DFT results

At the DD-PBE0 on HSE06 geometries level, a vacancy of Si next to interstitial H in 4H-SiC in P63mc (4H polytype, charge 0, spin 3/2, on the hexagonal site of Si, about C3v symmetry, nucleus: C with 4 Si at 1.88 to 1.89 Å, 2.91 Å from the atom with the most spin, mean of 6 alike) (remark: a state with opposed spins is lower; not HSE06's ground state) shows a carbon-13 contact hyperfine coupling of 5.92 MHz, a dipolar ¹³C hyperfine coupling constant T (A∥ = a_iso + 2T) of 1.73 MHz and a Voronoi atomic spin population ρ of 0.046 electrons.